Simulation summary

compound  case  functional  remark  (0/-1) charge transition level above the VBM of monoclinic ZrO2 [eV]
interstitial hydrogen close to the interface of m-ZrO2(001) with amorphous SiO2  6.3 Å from interface 1 in a-SiO2, bonded to 1 O for q = +1 and to 1 Si for q = -1  TASK  one site in one model; a metastable level in HSE06; its depth differs with its charge; the same calculation in HSE06 missed its lab check  2.52